- silicon dangling bond with back bonds to two oxygen atoms and one silicon atom near the interface of SiO₂ with Si₀.₇₅Ge₀.₂₅(110) strained to match the silicon lattice, 1.4 Å into the amorphous SiO2 from interface 1, total charge 0, reaction: Si• + H2O → Si-OH + H: r²SCAN+rVV10 (remark: one path at one site in one model; the released atom ends up bonded, not free; an end point may not be fully relaxed; more than one step, with one saddle converged; not checked against measurements) apparent reaction barrier measured from the isolated neutral dangling bond and gaseous H₂O -0.10 eV
- non-crystalline In-Ga oxide of metal composition In:Ga = 1:1, O atom (bonded to 2 In and 1 Ga; 2.95 Å from the defect) at an O vacancy (charge 0; the missing O was bonded to 2 In and 1 Ga; nearest metals Ga at 1.5 Å, In at 1.7 Å, In at 2.7 Å, Ga at 3.1 Å and Ga at 3.2 Å): DFT-r2SCAN (remark: not checked against measurements; a learned potential made the glass; with the core hole its sign may differ) O 1s XPS binding energy shift (initial-state approximation) referenced to the mean of all O sites in the defect-free film -0.06 eV, ΔEB(O 1s, initial state) with respect to the same site in the defect-free cell 0.17 eV
- clean (0001) facet of Ru, reaction TiCl4 → TiCl3* + Cl* at a full inhibitor layer of acetic acid (bound by AcOH → C2H3O2* + ½ H2; 7.6 per nm²), surface cell area 1.57 nm²: r²SCAN+rVV10 (remark: the inhibitors move aside, over an unknown barrier) QTAIM charge of the reacting Ru atom at the transition state 0.15 e, QTAIM charge of the reacting Ti atom at the transition state 2.04 e, QTAIM charge of the reacting Cl atom at the transition state -0.58 e
- reaction MoClBr₃(g) + e⁻ → MoBr₃⁺(g) + Cl⁻(g) + e⁻: ωB97M-V//ωB97X-D3(BJ) (remark: not checked against measurements) thermodynamic threshold (T = 0 K) 8.59 eV
- the gas-phase dissociative ionization e⁻ + SnCl2(OMe) → SnCl2⁺ + OCH3 + 2 e⁻: PBE0-D3(BJ)//ωB97X-D3(BJ) (remark: not checked against measurements) thermodynamic threshold (T = 0 K) 11.07 eV
- one added water molecule (whole or as two hydroxyls) in amorphous Ga2O3, at a site beside a void where it rests at charge 0 as two hydroxyls, with O bonded to Ga at 1.92 Å, Ga at 1.94 Å, and O bonded to Ga at 1.88 Å, Ga at 1.95 Å, Fermi level at the conduction band minimum, against water vapour: DFT-r2SCAN (remark: a learned potential made the glass; not checked against measurements, and a related check on crystals missed; without dispersion; one site in one model) energy required to form the defect in charge state 0 -0.53 eV
- bare m-HfO₂(001) + 8.5 HBr(ads)/nm² in a rearranged geometry, reaction HBr(g) → HBr(surface, split or whole), 1.05 nm² supercell: rev-vdW-DF2//r²SCAN+rVV10 (remark: not checked against measurements; a rebuilt layer, which a real surface needn't reach) cumulative average reaction energy up to this coverage, starting from zero -1.23 eV, ΔEr averaged over the coverage interval starting at 5.7 nm⁻² and ending at this coverage -0.63 eV
- amorphous phase of In-Ga-Zn-O with 1:3:2 cation stoichiometry, O atom (of a hydroxyl; neighbours Ga at 1.86 Å (which has 4 O), In at 2.13 Å (5 O); H at 0.973 Å; 0.97 Å from the defect) at interstitial H (charge +1; as a hydroxyl; nearest metals Ga at 2.3 Å, Zn at 2.7 Å, In at 2.7 Å, Ga at 2.9 Å and In at 2.9 Å): r²SCAN ΔSCF (remark: a learned potential made the glass; without the cell's charged background, about 0.2 eV higher per unit of positive charge) EB(O 1s) − ⟨EB(O 1s, defect-free film)⟩ 1.92 eV
- stepped Si(001)-(2×1) with rebonded SB steps, H-terminated except at the reaction site, reaction Si3H8(g) → Si2H5* + SiH3* (dissociative adsorption) at the two atoms of the upper terrace's last dimer (bare Si and bare Si), 4.73 nm² supercell: transition-state theory on HSE06-D3(BJ)//r²SCAN+rVV10 (remark: r2SCAN+rVV10 missed its lab check on barriers) base-10 logarithm of the per-site rate (s⁻¹, per free site) of barrier crossing from the gas at 1 Torr and 400 °C 1.2, base-10 logarithm of the per-site rate (s⁻¹, per free site) of barrier crossing from the gas at 1 Torr and 600 °C 1.1, base-10 logarithm of the per-site rate (s⁻¹, per free site) of barrier crossing from the gas at 1 Torr and 800 °C 1.1, base-10 logarithm of the per-site rate (s⁻¹, per free site) of barrier crossing from the gas at 1 Torr and 1000 °C 1.1, log₁₀ of the first-order rate constant for reaction from the adsorbed state, in s⁻¹, at 400 °C 8.1, log₁₀ of the first-order rate constant for reaction from the adsorbed state, in s⁻¹, at 600 °C 9.0
- underdense amorphous InGaZnO₄ of density 5.24 g/cm³, O atom (bonded to 2 In and 1 Ga at 1.81 to 2.16 Å), quenched, defect-free, sample ID 2: LAK on r²SCAN geometries (remark: such values missed their lab check; a learned potential made the glass) nuclear quadrupole coupling constant C_Q of ¹⁷O 4.51 MHz
- the gas-phase dissociative electron attachment e⁻ + SiCl(OMe)2 → SiCl(OMe) + OCH3⁻: B2GP-PLYP-D3(BJ)//ωB97X-D3(BJ) (remark: not checked against measurements) thermodynamic threshold (T = 0 K) 1.41 eV
- the gas-phase dissociation dmbd → CH3CCH2 + CH3CCH2, parent molecule: 2,3-dimethyl-1,3-butadiene: CCSD(T)//ωB97X-D3(BJ) (remark: not checked against measurements) bond dissociation energy (BDE) at 0 K 4.67 eV
- Mo_3 cluster adsorbed on Cu(100), lowest total energy among the structures sampled, no cluster-surface reaction: r²SCAN+rVV10 (remark: this method missed its lab check) Eb = [n E_adatom/slab − E_cluster/slab − (n − 1) E_slab]/n 1.24 eV, detachment energy of one atom to an isolated adatom 1.56 eV, formation energy per atom with respect to bulk metal 2.08 eV, Eb/n relative to isolated gas-phase atoms (positive = bound) 3.91 eV
- gaseous SiMe2⁻, doublet, anion of: dimethylsilicon: ωB97X-D3(BJ) q_Hirshfeld(Si) -0.40 e, Hirshfeld fragment charge per coordinated methyl group -0.30 e, unpaired spin population on silicon from Hirshfeld analysis 0.81, Hirshfeld spin population per CH3 ligand 0.09
- L1_2-Al₃Sc Σ5(310)[001] STGB with interstitial H, with 1.89 solute atoms per square nanometre: LAK + Landauer transport (remark: the same calculation in r2SCAN missed its lab check on pure metals' clean boundaries; may not be converged) RA_doped − RA_clean 0.13 fΩ m², resistance-area product 1.94 fΩ m², ⟨R⟩, average electron reflection probability 52.9 %, Landauer conductance per unit cross-sectional area 0.2721 ×10¹⁵ S/m²
- gas-phase protolysis Ir(acac)3 + HCl → Ir(acac)2Cl + Hacac, Hacac: acetylacetone (enol), acac: acetylacetonate: transition-state theory with Eckart tunneling on ωB97M-V//ωB97X-D3(BJ) (remark: this method missed its lab check on rates) log10 of the fraction of collisions leading to reaction at 100 °C (high-pressure limit) -19.3, log10 of the fraction of collisions leading to reaction at 200 °C (high-pressure limit) -16.0, log10 of the fraction of collisions leading to reaction at 300 °C (high-pressure limit) -13.8, log10 of the fraction of collisions leading to reaction at 400 °C (high-pressure limit) -12.3
- bare m-ZrO₂(1̄11) surface, surface O atom (bonded to 2 Zr, and to Si of the adsorbate; 0.2 Å above the adsorbate-free surface's top heavy atom) beside reacted SiCl4 (split into Cl3Si (on O and Zr) and Cl (on Zr)), surface coverage 0.75 nm⁻²: r²SCAN on r²SCAN+rVV10 geometries (remark: other products may be lower) atoms-in-molecules (AIM) charge on O in the ground state -1.52 e, final-state Bader charge of O, including the core-hole charge -0.89 e
- gas-phase dissociative electron attachment e⁻ + OEt → C2H5 + O⁻, parent molecule: ethoxyl radical: r²SCAN-D4//ωB97X-D3(BJ) (remark: not checked against measurements; a structure keeps a stray imaginary mode) thermodynamic threshold (T = 0 K) 2.49 eV
- gas-phase reaction BH2(vinyl) → BH3 + C2H2: transition-state theory on ωB97M(2)//ωB97M-V (remark: not checked against measurements; the saddle lies below the separated products) log10 of the high-pressure-limit rate constant in s⁻¹ at 200 °C -6.6, log10 of the high-pressure-limit rate constant in s⁻¹ at 300 °C -3.1, log10 of the high-pressure-limit rate constant in s⁻¹ at 400 °C -0.7
- amorphous phase of In-Ga-Zn-O with 10:1:1 cation stoichiometry, O atom (of those within 4 Å) whose 1s level changes most at an O vacancy (charge 0): LAK on r²SCAN geometries (remark: such values missed their lab check; a learned potential made the glass; most sites may ionize in a larger cell; some sites include a lasting rearrangement of the glass) mean absolute ¹⁷O NQCC (C_Q) of 14 oxygen sites 2.89 MHz, minimum magnitude of the ¹⁷O quadrupolar coupling constant C_Q over 14 sites 1.05 MHz, ¹⁷O C_Q magnitude (max of 14 sites) 5.63 MHz, 1σ scatter of absolute ¹⁷O C_Q values over 14 sites 1.48 MHz, 3-site mean of the magnitude of C_Q = eQV_zz/h for O-17 bound to 2 In and 1 Ga 4.26 MHz, size of the quadrupole coupling C_Q of ¹⁷O (mean over the 5 sites where it's bonded to 4 In) 2.09 MHz
- α-Al₂O₃ in #167, Ruᵢ, N↑ − N↓ equivalent to 2 μB at q = 0 and 1 μB at q = -1: DD-r²SCAN (remark: the spin is unsure; a lower electronic state was found; one charge is never the lowest (negative U); one vibration describes it poorly; from an extrapolated curve; such values missed their lab check) Huang-Rhys parameter for charge state -1, from the relaxed geometry of charge state 0 110
- α-cristobalite SiO₂(101) with single silanols (one OH per surface Si) at 4.9 per nm², reaction O-H* + Si(OEt)4 → O-Si(OEt)3* + EtOH (first ligand exchange), 1.63 nm² supercell: ωB97M-V//r²SCAN+rVV10 (remark: r2SCAN+rVV10 missed its lab check on barriers) activation energy from the adsorbed state 1.35 eV, energy of the transition state above the separated reactants 0.02 eV, reverse reaction barrier relative to the adsorbed product state 1.50 eV
- Ti/Al₃Ti(110) adlayer system with atomic Ti on the Al termination, supercell area of 1.4 nm²: rev-vdW-DF2 (remark: lies above a mixture of thinner and denser layers in rev-vdW-DF2) surface work function at 5.7 adsorbates/nm² 3.89 eV, q_Bader per adsorbate (average, 5.7 nm⁻²) 0.40 e, surface work function at 8.6 adsorbates/nm² 4.00 eV, q_Bader per adsorbate (average, 8.6 nm⁻²) 0.24 e
- gas-phase reaction PBr3 + NH3 → PBr2(NH2) + HBr: transition-state theory on r²SCAN-D4//PBE0-D3(BJ) (remark: not checked against measurements; the barrier from the reactants' complex may be much higher) decadic logarithm of the rate per molecule (s⁻¹) at T = 200 °C with 100 Pa of the co-reactant 0.4, decadic logarithm of the rate per molecule (s⁻¹) at T = 300 °C with 100 Pa of the co-reactant 0.8, decadic logarithm of the rate per molecule (s⁻¹) at T = 400 °C with 100 Pa of the co-reactant 1.1
- reaction Al(hfac)(CH3)* → Al(hfac)* + CH3* on Al-terminated θ-CuAl2(001), hfac: hexafluoroacetylacetonate: optB88-vdW//rev-vdW-DF2 (remark: this method puts whole depositions too far uphill) ΔE_rxn (species adsorbed separately) 1.05 eV
- gas-phase reaction Rh(CO)3 → Rh(CO)2 + CO: a collision-limit estimate on ωB97M-V//PBE0-D3(BJ) (remark: not checked against measurements) upper bound on log10(k∞/s⁻¹) at 200 °C 4.0, upper bound on log10(k∞/s⁻¹) at 300 °C 6.3, upper bound on log10(k∞/s⁻¹) at 400 °C 8.0
- Σ9 (110) twist grain boundary in fcc Ir: DFT-r2SCAN largest interstitial site radius, taken to the nearest atomic centre rather than the atom's surface 2.17 Å
- GaN (wurtzite), Lu content 8.33% of cation sites, (0001) layer, +2% biaxial strain, one quasi-random Ga₄₄Lu₄N₄₈ structure, lowest polarization-inversion path found with no constraint on the path, 48 formula units: r²SCAN+rVV10 (remark: not checked against measurements) polarization switching barrier 98.0 meV per formula unit
- clean (100)-oriented TiN surface, reaction [C6H6N]* + WF6 → F* + [C6H6N]WF5 at a full inhibitor layer of aniline (bound by aniline → C6H6N* + ½ H2; 4.5 per nm²), surface cell area 1.78 nm²: optB88-vdW//r²SCAN+rVV10 (remark: not checked against measurements; in the adsorbed product the ligand only bridges to the surface; other bonds change too) reaction energy from the separated reactants to the adsorbed products -0.70 eV
- amorphous Ta2O5 with 4.7 OH per nm², reaction O-H* + Ru(EtCp)(dmpd) → O-Ru(dmpd)* + EtCpH (Ru(EtCp)(dmpd) = (2,4-dimethylpentadienyl)(ethylcyclopentadienyl)ruthenium), 1.27 nm² cell, gas at 10 Pa: transition-state theory on HSE06-D3(BJ)//r²SCAN+rVV10 (remark: r2SCAN+rVV10 missed its lab check on sticking probabilities; one patch of a glass that a learned potential made; the saddle may be that of another motion; the slab has a lower form; with estimated vibrations) log k (base 10, k in s⁻¹) for the surface reaction from the adsorbed state at 250 °C -1.6
- clean (110) facet of Mo, reaction [C4H9S]* + TaCl5 → Cl* + [C4H9S]TaCl4 at a full inhibitor layer of butanethiol (bound by BuSH → C4H9S* + ½ H2; 5.9 per nm²), surface cell area 1.54 nm², p = 10 Pa: transition-state theory on optB88-vdW//r²SCAN+rVV10 (remark: not checked against measurements; an inhibitor lifts off the surface, over an unknown barrier; from a constrained structure, not a true saddle; includes a rearrangement of the surface; the separated products may be too high; the top may be a constrained point on the way into the layer; with estimated vibrations) log10 of the site-normalized net reaction rate in s⁻¹ at 250 °C, with competing channels neglected -14.2, log10 of the site-normalized net reaction rate in s⁻¹ at 400 °C, with competing channels neglected -11.2, log10 of the site-normalized net reaction rate in s⁻¹ at 550 °C, with competing channels neglected -9.3
- gas-phase reaction ZnMe2(OMe2) → ZnMe2 + Me2O: PBE0-D3(BJ) (remark: not checked against measurements) bond dissociation enthalpy, ΔH_298 21.5 kJ/mol, entropy of reaction, ΔS_rxn (T = 298 K, P = 1 bar) 136 J/(mol K)